First-principles data

compound  symmetry  case  theory  remark  result
Na2YSbO4  P2/m  -  PBEsol  -  E_form -2.1 eV per atom
MgV2S6  C2/m  -1.5% isotropic strain within the (001) plane  PBEsol  doubtful  total (electronic + ionic) dielectric constant 18